Calculated properties

r²SCAN gives Nb₄WSi₃ in I4/mcm an imaginary part of the interband dielectric function at 0.5 eV of 65, an imaginary part of the interband dielectric function at 0.75 eV of 47, an imaginary part of the interband dielectric function at 1 eV of 41, an imaginary part of the interband dielectric function at 1.25 eV of 31, an imaginary part of the interband dielectric function at 1.5 eV of 33 and an imaginary part of the interband dielectric function at 2 eV of 25.

r²SCAN+rVV10 gives C₁₄H₁₅ClCuN₂O₇ in P-1 a spontaneous magnetization of 0.031 T.

r²SCAN+rVV10 predicts that TlAgTeCl6 in P312 has an electron effective mass in the ab plane of 1.4 m0 and an electron mass parallel to the c-axis of 0.89 m0.

r²SCAN+rVV10 gives C₈H₁₄O₈ in P-1 a stiffness matrix element C45 of -0.3 GPa, a stiffness matrix element C46 of 2.0 GPa and a stiffness matrix element C56 of -1.2 GPa.

r²SCAN predicts that Y₁₀PdAl₃ in P6₃/mmc has an unsigned quadrupole coupling constant (QCC) of Al of 5.06 MHz and a highest zero-field quadrupole resonance frequency of the Al nuclei of 1.41 MHz.

r²SCAN+rVV10 predicts that MgGeTe₂ in R-3m has a Vzz(Mg) of -0.04 ×10²¹ V/m², an asymmetry parameter η of the Mg EFG tensor of 0.00, an unsigned quadrupole coupling constant (QCC) of Mg of 0.193 MHz, a highest zero-field quadrupole resonance frequency of the Mg nuclei of 0.058 MHz, a Vzz(Ge) of 0.94 ×10²¹ V/m² and an asymmetry parameter η of the Ge EFG tensor of 0.00.

r²SCAN predicts that ScCoGa₂ in Cmcm has an E_f of -0.5 eV/atom.

r²SCAN+rVV10 gives Fr₂RbAlCl₆ in Fm-3m an E_f of -2.2 eV/atom.

r²SCAN predicts that V₅Mn₄Co in P4/mmm has a Co magnetic moment of 1.21 μ_B.

r²SCAN+rVV10 gives SeF in P1 an electron effective mass me* at 3° to [110] of 0.18 m0, an electron effective mass me* at 11° to [1−10] of 1.1 m0 and a conduction-band effective mass at 11° from the normal to the (001) plane of 11 m0.

r²SCAN predicts that Sr₃In₄Pb in Cmcm has a density of electronic states at εF of 0.19 per eV per atom.

r²SCAN gives Sn-119 Moessbauer spectrometry of Li₄Sn₃S₈ in R-3m an isomer shift at Sn nuclei (CaSnO₃ or SnO₂ standard) of 1.05 mm/s, a Sn Mössbauer ΔEQ of -0.51 mm/s, a Vzz(Sn) of 6.17 ×10²¹ V/m² and an asymmetry parameter η of the Sn EFG tensor of 0.02.